DFT results

[PET-OMat-S (machine-learned potential)] FeSnAl (I4mm): lowest optical phonon at the zone centre (negative if imaginary) = 137.4 cm⁻¹